Computed values

O4SiZr (space group I4_1/amd), N–La defect pair (NO–LaZr), in its lowest form at each charge; HSE (remark: the spin is unsure; the supercell may bias an open shell's anisotropy; not checked against measurements); lowest principal value of the elastic dipole (positive if it expands the crystal) (charge 0) 24.9 eV; middle principal value of the elastic dipole (positive if it expands the crystal) (charge 0) 27.4 eV; highest principal value of the elastic dipole (positive if it expands the crystal) (charge 0) 31.3 eV
AlN, Cl atom occupying a N lattice site (ClN), net spin 1 μB at charge +1 and 0 μB at charge 0, in a metastable form at charge 0; HSE; mass-weighted displacement ΔQ between the charge states (+1/0) 1.47 amu^½ Å; largest displacement of an atom between the charge states (+1/0) 0.13 Å
non-crystalline GeO2, reaction Ge-O + NH3 → Ge-NH2 + H-O of one molecule with one Ge-O bond, at one 1.77 Å bond picked as typical, with the attacked Ge bonded to 4 O, and the leaving O to 2 Ge at an angle of 113° to the bond; rev-vdW-DF2 on r2SCAN+rVV10 geometries (remark: not checked against measurements; a learned potential made the glass; other bonds change too); energy of the molecule beside the bond before it reacts (relative to the free gas and the empty glass) -1.15 eV
low quartz (O2Si), Na–Al defect pair (Na_{i}–Al_{Si}), charge -1, spin 1/2, about C1 symmetry, nucleus: Na with 6 O at 2.19 to 2.43 Å, part of the defect, 2.7 Å from the atom with the most spin; r2SCAN on HSE06 geometries (remark: this charge is never the stable one; the isotropic part lacks core polarization); isotropic ²³Na hyperfine coupling a 9.93 MHz; axial ²³Na hyperfine coupling b (A∥ = a + 2b) 0.44 MHz
GaInO4Zn (space group P2/m), H–N defect pair (H_{i}–N_{O}), with its cations ordered, on the O site with 2 Ga + 2 Zn neighbours at a mean 2.03 Å, net spin 1 μB at charge +3 and 0 μB at charge +2, in a metastable form at charge +2; HSE06 + one-dimensional multiphonon theory (remark: one charge is never the lowest (negative U); the pair isn't bound at some charges; other routes probably dominate; depends on where the coupling is taken; such values missed their lab check badly, and real capture can be far faster); direct multiphonon capture cross-section at 300 K (electron capture at charge +3) 1.3e-15 cm²; direct multiphonon capture cross-section at 150 K (electron capture at charge +3) 1.5e-15 cm²; direct multiphonon capture cross-section at 450 K (electron capture at charge +3) 1.2e-15 cm²; direct multiphonon capture coefficient at 300 K (electron capture at charge +3) 3.1e-08 cm³/s; activation energy of the capture cross-section near 300 K (electron capture at charge +3) 0.00 eV
beta-N4Si3, Ag atom occupying a Si lattice site (AgSi), charge 0, spin 3/2, about Cs symmetry, nucleus: N with 2 Si at 1.71 Å and 1 Ag at 2.05 Å, 3.07 Å from the atom with the most spin; HSE; isotropic ¹⁴N hyperfine coupling a 15.7 MHz; axial ¹⁴N hyperfine coupling b (A∥ = a + 2b) 6.26 MHz; quadrupole coupling eQVzz/h of ¹⁴N 2.68 MHz; field-gradient asymmetry η 0.81; net spin on the atom (in its Voronoi cell) 0.479 electrons; net s spin on the atom (in its PAW sphere) 0.022 electrons
O vacancy with added H and F near the interface of GeO2 on Ge(001), 0.4 Å into the amorphous GeO2 from interface 1; HISS (remark: one site in one model; the same calculation in HSE06 missed its lab check); transition level above valence band of Ge (+2/0) 0.15 eV
4H-CSi, O–Ga defect pair (OC–GaSi), 4H polytype, charge 0, spin 1/2, on the hexagonal site of Si and the quasi-cubic site of C, about C1 symmetry, nucleus: C with 4 Si at 1.88 to 1.89 Å, 4.6 Å from the atom with the most spin; HSE; principal ¹³C hyperfine value (smallest in size) 27.5 MHz; principal ¹³C hyperfine value (middle in size) 27.6 MHz; principal ¹³C hyperfine value (largest in size) 30.8 MHz; core-polarization part of the isotropic ¹³C hyperfine coupling -0.50 MHz
the reaction SiH2Cl2* → SiHCl2* + H* on Co/Si-terminated CoSi(100) precovered with 4.3 PF3 per nm², 1.17 nm² cell; r2SCAN+rVV10//rev-vdW-DF2 (remark: not checked against measurements; the slab's lower magnetic state isn't used); reaction energy (each species adsorbed separately) -0.11 eV
amorphous phase of In-Ga-Zn-O with 3:2:1 cation stoichiometry, O atom (bonded to 2 In and 1 Ga at 1.85 to 2.10 Å), defect-free, quenched sample 5; r²SCAN (remark: such values missed their lab check; a learned potential made the glass); quadrupole coupling C_Q of ¹⁷O 5.58 MHz; field-gradient asymmetry η 0.30
the aqueous cleavage of the Si-N bond of SiF2-NH in the ring SiF2NH(SiH2NH) (a cluster model of silicon nitride) by HF, 3 further explicit waters, etchant at 1 mol/L, associative path; ωB97M-V/C-PCM//B3LYP-D4 (remark: this method missed its lab check; the change with temperature is unreliable; ωB97M-V's Si-N barriers are far below those from measured etch rates); log10 of the Eyring rate per bond in s⁻¹ (80 °C, 1 mol/L of etchant) 6.0
complex of Ru_W and a nearby H adatom in unsupported monolayer 2H-WS2; r2SCAN+rVV10 (remark: not checked against measurements); binding energy (positive if they attract) (between neutral defects) 1.68 eV
tungsten at the coincidence interface joining Ir(111) to bcc Ta(110), one solute atom per 0.77 nm², matched at 6:5 surface cells, rotated by 19.5°, Ta strained by 0.8% and -1.3%; RPBE (remark: not checked against measurements; an idealized interface, with no sites tried inside the Ta); segregation energy from a substitutional site in bulk Ir (negative if bound) (most stable site) 0.13 eV
NTa2 (space group P-31m), phosphorus trapped by the tantalum vacancy, P next to 5 Ta and 1 N, host N displaced off the lattice sites, including the vacancy's formation, P taken from P2 gas, removed Ta referred to the pure element; RPBE on rescaled r2SCAN geometries (remark: not checked against measurements); solution energy (without zero-point energy) 1.60 eV; solution energy (with zero-point energy from r2SCAN) 1.65 eV
rutile (O2Ti), Ga–Al defect pair (GaTi–AlTi), charge -1, spin 1/2, about C1 symmetry, nucleus: Al with 6 O at 1.86 to 1.96 Å, part of the defect, 1.96 Å from the atom with the most spin; HSE (remark: this charge is never the stable one); quadrupole coupling eQVzz/h of ²⁷Al -3.19 MHz; field-gradient asymmetry η 0.65; net spin on the atom (in its Voronoi cell) -0.006 electrons; net s spin on the atom (in its PAW sphere) -0.002 electrons; net p spin on the atom (in its PAW sphere) -0.004 electrons; net d spin on the atom (in its PAW sphere) -0.001 electrons
one NH3 molecule on freestanding 1H-MoS2 monolayer with a Mo-centred vacancy complex that removes all six bonded S; RPBE-D3(0) on r2SCAN+rVV10 geometries (remark: r2SCAN+rVV10 missed its lab check on the few such cases measured; the empty opening is metastable; one such state, which may not be the lowest); energy relative to the free gas (chemisorbed) -1.14 eV
copper (100) surface, bare before adsorption, with 3.9 × 10¹⁴ F atoms/cm² adsorbed, removal of one surface atom as Cu(g), 1.01 nm² cell; r2SCAN+rVV10 (remark: not checked against measurements; an upper bound); removal energy (at the easiest site found, with any ligands taken from the surface) 4.23 eV
amorphous phase of In-Ga-Zn-O with 5:1:6 cation stoichiometry, O atom (of a hydroxyl; neighbours In at 2.23 Å (which has 6 O), In at 2.30 Å (6 O), In at 2.48 Å (6 O); H at 0.974 Å; 0.97 Å from the defect) at interstitial H (charge +1; as a hydroxyl; nearest metals In at 2.6 Å, Zn at 2.7 Å, In at 2.8 Å, In at 2.8 Å and Ga at 2.9 Å), 1 eV broadening, energy scale calibrated to ZnO's measured peak; r2SCAN with half a core hole (remark: not checked against measurements; a learned potential made the glass); peak cross-section of the O K-edge absorption (1st of 3 peaks) 0.91 Mb; peak cross-section of the O K-edge absorption (2nd of 3 peaks) 0.88 Mb; peak cross-section of the O K-edge absorption (3rd of 3 peaks) 1.33 Mb
bare rutile SnO2(110), ordered monolayer of the phosphonic acid C7H9O3P (R-PO(OH)2 → RPO3H* + H*, R = benzyl, H* on a surface anion); rev-vdW-DF2 (remark: not checked against measurements; sensitive to the slab's thickness; a small difference, which magnifies errors; at one density or more, not every molecule is bonded to the surface; at one density or more, a proton has passed between the heads, so the equation gives their average form); reaction energy per added molecule (on going from 3.11 to 4.66 per nm², negative if favourable) -1.3 eV
P dopant on the Hf site at the 180° (010) domain wall in orthorhombic Pca2_1 Hf0.5Zr0.5O2, with the tetragonal pattern reversed and the polar layers in register, which is locally Pbca, cations ordered in planes that alternate along c, charge +1, defect at (0, 0, 0) of the non-polar parent's cell, one defect per 53 Å² of wall; LDA on r2SCAN+rVV10 geometries (remark: not checked against measurements; the defect partly reverses its neighbours; uncorrected for its images' field, which can attract the wall); binding energy to the wall (positive if they attract) -0.037 eV; size of its energy difference between the two domains 0.000 eV
the gas-phase protolysis ZnCl2 + (CH3)2NNH2 → Zn(CH3N(CH3)NH)Cl + HCl; collision-limit rate theory on r2SCAN-D4//ωB97X-D3(BJ) (remark: the same calculation in ωB97M-V missed its lab check on rates; no saddle was found, and the real rate may be far lower); log10 of an upper bound on the rate constant in cm³ molecule⁻¹ s⁻¹ (100 °C, high-pressure limit) -23.1; log10 of an upper bound on the rate constant in cm³ molecule⁻¹ s⁻¹ (200 °C, high-pressure limit) -20.2; log10 of an upper bound on the rate constant in cm³ molecule⁻¹ s⁻¹ (300 °C, high-pressure limit) -18.3; log10 of an upper bound on the rate constant in cm³ molecule⁻¹ s⁻¹ (400 °C, high-pressure limit) -17.0
monoclinic O2Zr (space group P2_1/c), vanadium atom occupying a Zr lattice site, in its lowest form at each charge; r²SCAN (remark: not checked against measurements); relaxation volume (charge 0) -5.9 Å³
gas-phase proton-transfer reaction MoI4 + H2O2 → Mo(OOH)I3 + HI; PBE0-D3(BJ)//ωB97X-D3(BJ) (remark: the same calculation in ωB97M-V missed its lab check on activation energies); activation enthalpy at 298 K (from separated reactants, triplet path) 26.5 kJ/mol
the reaction Ti(N(CH3)2)2Cl2* → Ti(N(CH3)2)2Cl* + Cl* on Al-terminated Al3Ti(110) precovered with 8.6 Cl per nm², 1.4 nm² cell; harmonic transition-state theory on rev-vdW-DF2 (remark: this method missed its lab check on clean surfaces' barriers; the surface itself rearranges; the layer rearranges into a higher form than its reference, and a lower one may exist; may include a further rebuilding of the surface; the layer is metastable; only an estimate, as no saddle converged; may be too fast, as any rise to the separated fragments isn't counted); log10 of the forward rate constant in s⁻¹ (200 °C) -5.7; log10 of the forward rate constant in s⁻¹ (300 °C) -2.6; log10 of the forward rate constant in s⁻¹ (400 °C) -0.4; log10 of the reaction probability per collision from the gas (300 °C, if the layer doesn't block it) -15.4
the reaction AlI* → Al* + I* on Al-terminated Ni2Al3(10-11); RPBE//rev-vdW-DF2; activation barrier from the adsorbed reactant 0.47 eV; energy of the transition state relative to the gas-phase reactant -1.71 eV
ZnO (P63mc) with V on 1.39% of the Zn sites (5.9×10²⁰ cm⁻³), periodic array of neutral dopants, at the undoped r2SCAN lattice, no spin-orbit coupling; r²SCAN (remark: the same calculation in HSE06 missed its lab check); rise of the absorption edge (undoped host with as many electrons in rigid bands) 0.956 eV; optical effective mass (undoped host with as many electrons in rigid bands) 0.395 m_e; unscreened plasma energy (undoped host with as many electrons in rigid bands) 1.43 eV
unmodified WO3(001) in the monoclinic phase, ordered monolayer of the carboxylic acid C8H8O2 (R-COOH → RCOO* + H*, R = benzyl, H* on a surface anion); rev-vdW-DF2 (remark: this kind of calculation missed its lab check; at one density or more, protons moved, so the layer isn't quite the equation's product); packing density with the lowest energy per molecule (out of 1.84 and 3.69) 3.69 molecules/nm²
OsSi (space group Pm-3m), freestanding (100) thin film (t = 1.91 nm), 13 atomic layers, both faces Si-terminated, 300 K, current along [011]; r²SCAN (remark: not checked against measurements; magnetic here, unlike the bulk, perhaps spuriously; functionals differ widely on its moments; another spin state competes); ballistic conductance per width (Fermi level shifted by -0.2 eV) 13.7 G₀/nm; ballistic conductance per width (Fermi level shifted by -0.1 eV) 14.2 G₀/nm; ballistic conductance per width (Fermi level shifted by +0.1 eV) 11.1 G₀/nm; ballistic conductance per width (Fermi level shifted by +0.2 eV) 9.64 G₀/nm
amorphous In-Ga-Zn oxide (In:Ga:Zn = 1:3:6), Zn atom (bonded to 4 O; 3.90 Å from the defect) at an O vacancy (charge +2; the missing O was bonded to 1 Ga and 2 Zn; nearest metals Zn at 1.8 Å, Ga at 2.4 Å, Zn at 2.5 Å, Zn at 2.7 Å and Ga at 2.8 Å); r²SCAN (remark: such values missed their lab check; a learned potential made the glass; includes a lasting rearrangement of the glass; the sign means little, as η is near 1); quadrupole coupling C_Q of ⁶⁷Zn -18.2 MHz; field-gradient asymmetry η 0.98
bare Al(111), surface Al atom (bonded to 3 Al, and to 5 C and Pt of the adsorbate; 2.3 Å above the adsorbate-free surface's top heavy atom) beside reacted Pt(MeCp)Me3 (split into C3H9Pt (on Al) and C6H7 (on Al)), coverage 0.91 per nm²; r2SCAN on r2SCAN+rVV10 geometries (remark: other products may be lower); Bader charge of Al (ground state) 1.38 e; Bader charge of Al (with the core hole, counting its charge) 0.52 e
gallium vacancy near the heterointerface of pseudomorphic In0.5Ga0.5As grown on InP(001), 8.1 Å into the In0.5Ga0.5As from interface 1, at a site bonded to 4 As; HISS (remark: one site in one model; shallow levels aren't counted; the defect moves or rebonds away from this site); stable charge with the Fermi level at the VBM of In0.5Ga0.5As 1 e; stable charge with the Fermi level at the CBM of In0.5Ga0.5As -3 e
aqueous conversion of [Mn(C2H3O2)(H2O)5]²⁺ (octahedral, quintet, ligand bound by 1 carboxyl O) to [Mn(C2H4O2)(OH)(H2O)4]²⁺ (octahedral, quintet, ligand bound by 1 carboxyl O, protonated at carboxyl O), balanced by liquid water; ligand, in any protonation state: acetate; ωB97M-V/SMD//B3LYP-D4 with 12 explicit outer waters and a learned potential's vibrations (remark: not checked against measurements; unsure by about 10 kJ/mol); standard Gibbs energy change at 25 °C 14.0 kJ/mol